Calculated properties

Calculations on a neutral Pt vacancy in Zr3Pt4Sb4 [I-42m] (33-atom cell) with HSE06 yield a theoretical maximum bandgap in the neighbourhood of the Fermi energy of 1.016 eV and a theoretical HOMO-LUMO gap of 1.016 eV.
Calculations on Mo substituting for Ti (site 2 of 2) in Ba2LaTi3O9 [P2/m] (1 in 6) with HSE06 yield a substitution energy of 3.38 eV.
With r²SCAN, we obtain for Cd on the Au site (CdAu) (next to 7 Al) in trigonal CoAu₃Al₆ [#156] (site fraction 1/12) a lattice constant a of 4.252 angstrom, a lattice constant c of 10.48 angstrom, an average distance from the dopant site to its 7 nearest neighbors of 2.724 angstrom and a relative change in volume per atom of 0.879 %.
Calculations on tetragonal RhPdZnGa(110) surface [#99] (12.9 Å slab) with PBEsol yield a density of states within about 0.2 eV of the Fermi energy of 0.295 states/eV per atom.